PBEsol+DMFT at 600 K run on MnNb15O11 [P4/mmm], double counting: following, bands: pbesol, kelvin: 600 finished: magnetic ions' share of the states at the poorer edge of the gap by DMFT, taken as 0 if there is no gap or a wide band sets it = 0.00 %
r²SCAN run on orthorhombic WCu₃ [Pbcm, no. 57] finished: volume = 13 Å³ per atom
r2SCAN+rVV10 run on trigonal Cu₂MnWTe₅ [P3, no. 143] (remark: the magnetic order is undecided) finished: largest atomic moment = 4.14 μB, magnetisation = 0.19 T, size of the spin polarisation at Fermi level = 39 %, lead of parallel spins over the best other order = 0.0 meV per magnetic atom
HSE06, on the structure from r2SCAN, of the electrons alone, at long wavelengths run on tetragonal Li₄IrO₄ [I4/m, no. 87] finished: refractive index = 1.928, birefringence = 0.250
r2SCAN+rVV10 run on Bi2ZnFeTe5 [P2/m] finished: formation energy = -0.2 eV per atom
r²SCAN run on tetragonal Na₄CdOF₄ [I4/mmm, no. 139] finished: bulk modulus = 72 GPa
r²SCAN run on Co2B [I4/mcm] finished: calculated band gap = 0.0 eV [measured: band gap = 0 eV (a metal, no gap)]
r²SCAN run on rhombohedral In(NH₃)F₃ [R3c, no. 161] finished: calculated band gap = 4.2 eV
r2SCAN+U+rVV10 run on trigonal titania (TiO₂) [P-31m, no. 162] finished: formation energy = -3.2 eV per atom [measured: TiO2 (phase not stated): formation enthalpy = -944.7 kJ/mol (from enthalpy of combustion of the metal)]
r²SCAN run on monoclinic NiSiSb [P2₁/c, no. 14] finished: net magnetic moment = 0.0 μB per atom
HSE run on Mn2FeO3 [Ibam] finished: net magnetic moment = 0.0 μB per atom
r2SCAN+U run on trigonal CuMgFeO₃ [P3m1, no. 156] finished: formation energy = -1.8 eV per atom